diamond-cubic Ge, O at an interstitial site neighboring a substitutional Al dopant, at the experimental lattice parameters, charge state -1 | r2SCAN meta-GGA | QTAIM charge of a single Ge atom 4.4 Å away from the defect centre: -0.01 e | mean Bader charge per atom for 2 Ge atoms lying 4.5 Å from the defect center: -0.01 e
Si0.5Ge0.5(100), with OH on each dimer's Si and H on its Ge, on alternate sides of the row, surface Ge atom (bonded to H and 2 Ge, and to In of the adsorbate; 1.3 Å below the adsorbate-free surface's top heavy atom) beside reacted InMe3 (split into C2H6In (on Ge and O) and CH3 (on Si)), coverage 0.82 per nm² | r2SCAN on r2SCAN+rVV10 geometries (remark: one random arrangement of the alloy; other products may be lower) | ground-state QTAIM charge of Ge: 0.08 e | final-state partial charge on Ge from Bader analysis, including the charge of the core hole: -0.12 e
beta-Si3N4, Ge-for-Si substitution neighboring a C-for-Si substitution, charge -2, atom: Ge with 4 N at 1.82 to 1.88 Å, part of the defect | r2SCAN meta-GGA | Ge Bader charge q (ground state): 2.11 e
gaseous digermane (Ge2H6), Ge atom (bonded to 3 H and Ge; one of 2 alike), gas phase, single molecule | r2SCAN on r2SCAN+rVV10 geometries | ground-state QTAIM charge of Ge: 0.93 e | final-state partial charge on Ge from Bader analysis, including the charge of the core hole: 0.86 e